DFT results

| compound | case | functional | remark | initial-state chemical shift of the O 1s binding energy from its mean in the defect-free film [eV] | ΔEB(O 1s, initial state) with respect to the same site in the defect-free cell [eV] |
|---|---|---|---|---|---|
| InGaZnO4 with an amorphous structure | O atom (bonded to 2 In and 1 Ga; 2.97 Å from the defect) at an O vacancy holding one H (charge +1; as H on metal; the missing O was bonded to 2 Ga and 1 Zn; nearest metals Ga at 1.8 Å, Zn at 2.0 Å, Ga at 2.8 Å, Zn at 3.2 Å and In at 3.3 Å) | r2SCAN | not checked against measurements; a learned potential made the glass; without the cell's charged background, about 0.2 eV higher per unit of positive charge; with the core hole its sign may differ | 0.46 | -0.11 |